compound & functional & result \\
\hline
Σ27(115) grain boundary in Cu with C in hole 1 and C for its roomy atom and its tight atom taken out & r²SCAN (our DFT code, relaxing) & mean segregation energy ΔE_seg per point defect -1.45 eV; γGB -2.27 J/m2; grain boundary expansion 0.955 Å; specific resistance 0.7634 fΩ m² \\
(10-15) grain boundary in Ru with a vacancy at the tight site in a 2-fold supercell & r2SCAN & mean segregation energy ΔE_seg per point defect -1.55 eV; γGB 2.18 J/m2; grain boundary expansion 0.283 Å; specific resistance 0.7223 fΩ m² \\
As_Si defect coordinated to 2 Ge and 2 Si at site 2 in plane 3 of Si0.5Ge0.5/a-Ti0.50(Si,Ge)0.50 junction sample 12 & PET-MAD (a learned potential, unrelaxed) & segregation energy with respect to a bulk site -0.157 eV \\
a Σ9(221) grain boundary in Cu with O in hole 1, in a 3-fold cell & PET-MAD (a learned potential, grain ang: 18, relaxed ang: 13) & mean segregation energy ΔE_seg per point defect -0.918 eV; grain boundary expansion 0.339 Å \\
Si hopping along O-Si⁴⁺-O at a Si(001)/SiO2 interface, model A (around 16: Si-O-Si 140° and 162°) & HSE06 & defect formation energy E_form, taking the atom in crystalline silicon as the reference 2.78 eV; final-state energy relative to the initial state of the hop 1.15 eV; migration barrier Em 2.30 eV \\
Si0.5Ge0.5 contacted by an amorphous Ti0.33(Si,Ge)0.67 film incorporating tin on silicon site 7 (adjacent to 4 Ti, 2 Ge and 2 Si, sample 4) & a tunnelling model on r²SCAN (VASP, relaxed) & common logarithm of the specific contact resistance ρc in Ω·cm² -9.17 \\
Σ = 13 (134) boundary in rhodium & r²SCAN (our DFT code, on a learned potential's structure) & specific resistance 0.4278 fΩ m² \\
a-Ti0.50Si0.50/Si contact sample 23 with interstitial Sn in the film (site 1, neighbors: 4 Ti, 5 Si) & a tunnelling model on HSE06 + spin-orbit coupling & common logarithm of the specific contact resistance ρc in Ω·cm² -9.23 \\
Si hopping along Si³⁺-C(for Si³⁺)-O in amorphous SiO2 with an oxygen vacancy (entry 6: Si-Si 2.32 Å, Si-O-Si 155°) at -1.0% strain & PET-MAD (a learned potential) & final-state energy relative to the initial state of the hop -3.17 eV; migration barrier Em 0.709 eV \\
(20-21) grain boundary in ruthenium with interstitial sulfur at both site 1 and site 2 & PET-MAD (a learned potential) & mean segregation energy ΔE_seg per point defect -0.654 eV; γGB -0.0512 J/m2; grain boundary expansion 1.15 Å \\
As substituting for Si on the film side of the interface between Si and amorphous Ti0.50Si0.50 (sample 1, site 8, coordinated by 7 Ti and 1 Si) & r2SCAN & dopant-induced volume change ΔV 2.35 Å^3; residual energy following removal of the dopant impurity 0.00092 eV; residual volume change after dopant removal (absolute value) 0.39 Å^3 \\
substitutional P on Ge site 6 (7 Ti, 1 Ge and 1 Si neighbors) in the amorphous Ti0.50(Si,Ge)0.50 contact film on Si0.5Ge0.5 (sample 4) & HSE06 + spin-orbit coupling & segregation energy with respect to a bulk site -1.40 eV; ΔSBH for electrons 0.0676 eV \\
a-Zr0.50Si0.50/Si (contact sample 4, dopant: B_Si, plane 3, site 1, NN: 4 Si) & r²SCAN (VASP, relaxed) & segregation energy with respect to a bulk site -0.946 eV; ΔSBH for electrons 0.350 eV; dopant-induced volume change ΔV -13.6 Å^3 \\
Cu Σ3(111) GB + V_Cu (loose site) + S_Cu (tight site) in a 3× cell & PET-MAD (a learned potential) & mean segregation energy ΔE_seg per point defect -0.207 eV; grain boundary expansion 1.38 Å \\
Al substituting for Ge in plane 5 (site 3, 3 Ge and 1 Si neighbors) at the a-Ti0.50(Si,Ge)0.50/Si0.5Ge0.5 interface, sample 9 & a tunnelling model on r²SCAN (VASP, relaxed) & common logarithm of the specific contact resistance ρc in Ω·cm² -9.43 \\
O2 on a Zn monolayer on Ru(0001) with 3/8 ML of preadsorbed O away from the pair & PET-MAD (a learned potential) & activation energy for O2 dissociation 0.00 eV; energy of dissociative adsorption of O2 -6.00 eV \\